First-principles data

r2SCAN+rVV10 run on NiCa2Cl2 (P-3m1) finished: volume per atom = 25.2 Å3/atom
DFT (r2SCAN) run on ZnMg2P2 (I-42d) finished: mass per unit volume = 2.85 g/cm³, energy above the lowest-energy combination of other phases = 34 meV atom⁻¹, E_coh = 2.96 eV atom⁻¹